Calculations on atomic oxygen adsorbed on the silicon-terminated (011) surface of IrSi (axes b < a < c, the most weakly bound atom of an adsorbed layer of 5.1 O atoms/nm² (4 per cell), with the others left on the surface, most stable site) with rev-vdW-DF2 (remark: the layer reconstructs the surface, and other reconstructions may be lower; metastable, as a structure with a displaced host atom lies lower) yield a Δr$_{max}$ of the host atoms (due to all O in the cell) of 1.80 Å and a host-lattice strain energy per cell due to all O atoms of 3.02 eV.
Calculations on subsurface H_i in CuAl$_2$(001) (θ phase, Al termination) (weakest-bound H at 9.6 atoms/nm² (7/cell), most stable site at 2.15–5 Å depth, others still adsorbed) with rev-vdW-DF2 yield a Δr$_{max}$ of the host atoms (due to all H in the cell) of 0.68 Å and a host-lattice strain energy per cell due to all H atoms of 1.30 eV.
Calculations on the transition state for diffusion of N into the Al/Sc-terminated Al3Sc(111) surface (the most weakly bound atom of an adsorbed layer of 4.6 N atoms/nm² (4 per cell), with the others left on the surface, between its most stable site up to 2.15 Å deep and that 2.15 to 4.3 Å deep) with rev-vdW-DF2 yield a Δr$_{max}$ of the host atoms (due to all N in the cell) of 0.75 Å and a host-lattice strain energy per cell due to all N atoms of 1.47 eV.
Calculations on atomic N on the Si-terminated tetragonal MoSi2(112) surface (N adlayer at 4.8 at./nm² (4 at./cell), energetically preferred site of the most weakly held atom, rest of the layer still on the surface) with rev-vdW-DF2 yield a Δr$_{max}$ of the host atoms (due to all N in the cell) of 0.65 Å and a host-lattice strain energy per cell due to all N atoms of 1.78 eV.
Calculations on subsurface interstitial H in stepped Ir(211) (weakest-bound H at 9.6 atoms/nm² (7/cell), most stable site at 2.15–4.3 Å depth, others still adsorbed) with rev-vdW-DF2 yield a Δr$_{max}$ of the host atoms (due to all H in the cell) of 0.09 Å and a host-lattice strain energy per cell due to all H atoms of 0.29 eV.
Calculations on atomic oxygen incorporated interstitially just below the (0001)-oriented Ru surface (O coverage of 1.7 atoms/nm², most favorable site 2.15 to 4.3 Å beneath the surface) with rev-vdW-DF2 yield a maximum host-atom displacement of 0.36 Å and an elastic energy of the host crystal of 2.27 eV.
With rev-vdW-DF2, we obtain for the transition state for diffusion of H into the Co/Si-terminated CoSi(100) surface (1.3 H atoms/nm², between its most stable site up to 2.15 Å deep and that 2.15 to 4.3 Å deep) a maximum host-atom displacement of 0.26 Å and an elastic energy of the host crystal of 0.44 eV.
Calculations on the transition state for diffusion of N into the Mo(110) surface (1.8 N atoms/nm², between its most stable site up to 2.15 Å deep and that 2.15 to 4.3 Å deep) with rev-vdW-DF2 yield a maximum host-atom displacement of 0.24 Å and an elastic energy of the host crystal of 1.24 eV.
Calculations on subsurface interstitial N under the ferromagnetic Co(0001) surface (N coverage of 2.1 atoms/nm², most favorable site 2.15 to 4.3 Å beneath the surface) with rev-vdW-DF2 yield a maximum host-atom displacement of 0.13 Å and an elastic energy of the host crystal of 0.42 eV.
With rev-vdW-DF2, we obtain for the transition state for C penetration into the W(110) surface (C coverage 1.8 atoms/nm², between the most stable subsurface sites at depths of up to 2.15 Å and 2.15–4.3 Å) a maximum host-atom displacement of 0.36 Å and an elastic energy of the host crystal of 2.10 eV.
With rev-vdW-DF2, we obtain for atomic phosphorus incorporated interstitially just below the (110)-oriented Rh surface (P coverage of 1.6 atoms/nm², most favorable site 2.15 to 4.3 Å beneath the surface) (remark: metastable, as a structure with a displaced host atom lies lower) a maximum host-atom displacement of 0.39 Å and an elastic energy of the host crystal of 2.76 eV.
Calculations on the transition state for inward diffusion of O at NiAl(110) with mixed Al/Ni termination (weakest-bound O_ads of 7 per cell (10.0 atoms nm⁻²), between its minimum-energy sites on the surface and in the first 2.15 Å below, coadsorbates staying on the surface) with rev-vdW-DF2 (remark: the saddle leads to a state with another adatom moved) yield a Δr$_{max}$ of the host atoms (due to all O in the cell) of 1.48 Å and a host-lattice strain energy per cell due to all O atoms of 5.95 eV.